First-principles data

[DFT-r2SCAN] HfO8Pb2Si in I-4m2, tetragonal: volume per atom = 12.9 Å^3/atom
[DFT-HSE06] Co5In in P-62m (remark: doubtful): volume per atom = 13.4 Å^3/atom
[r2SCAN+D3(BJ)] AsSb3Se4Te2 in Pm, monoclinic: volume per atom = 28.2 Å^3/atom
[r2SCAN-L] MoN3Y in Pmc2_1, orthorhombic: volume per atom = 13.0 Å^3/atom